Q: What does a mean-field microkinetic model on RPBE//rev-vdW-DF2 (worse than guessing on published processes) give for thermal ALD of Ni2Si on Ni-terminated δ-Ni2Si(100) (axes b < a < c) from Ni(iPr-dad)2, then SiH2Cl2 (doses: 10 Pa for 2 s then 100 Pa for 10 s, with 5 s purges, iPr-dad: 1,4-diisopropyl-1,4-diazabutadiene) (remark: this model missed its lab check; growth from the precursor alone may be false; the model has no sink for the precursor's carbon, so any that stays limits growth; some by-products' volatility is assumed; no growth of Ni2Si; that may be false, as this functional puts deposition too far uphill)?
A: The net Ni growth per cycle (100 °C) is 0.00 atoms/nm², the net Si growth per cycle (100 °C) is 0.00 atoms/nm², the net Ni growth per cycle (200 °C) is 0.00 atoms/nm², the net Si growth per cycle (200 °C) is 0.00 atoms/nm², the net Ni growth per cycle (300 °C) is 0.00 atoms/nm² and the net Si growth per cycle (300 °C) is 0.00 atoms/nm².

Task: estimate the a mean-field microkinetic model on rev-vdW-DF2 (worse than guessing on published processes) result for NiCl2/SiH2Cl2 thermal ALD of NiSi (NiCl2 dosed first) on Ni/Si-terminated NiSi(111) (doses: 10 Pa for 2 s then 100 Pa for 10 s, with 5 s purges) (remark: this model missed its lab check; growth from the precursor alone may be false; by-products leave only because the model's crowding weakens their binding; unlimited, CVD-like growth from an endless supply of gas, off the film's composition, with solid NiCl2 favoured; growth may be false, as a reactant would probably just condense).
Answer: net Ni growth per cycle (200 °C) 0.95 atoms/nm² and net Si growth per cycle (200 °C) 0.00 atoms/nm²

Task: estimate the a mean-field microkinetic model on rev-vdW-DF2 (worse than guessing on published processes) result for thermal ALD of NiSi2 on Si-terminated NiSi2(111) from NiCp(NO), then Si2H6 (doses: 10 Pa for 2 s then 100 Pa for 10 s, with 5 s purges) (remark: this model missed its lab check; growth from the precursor alone may be false; the model has no sink for the precursor's carbon, so any that stays limits growth; saturation is unsure, as dense layers rebuild the surface; no growth of NiSi2, with solid Si3N4 favoured; that may be false, as this functional puts deposition too far uphill; not yet steady).
Answer: net Ni growth per cycle (100 °C) 0.00 atoms/nm² and net Si growth per cycle (100 °C) 0.0064 atoms/nm²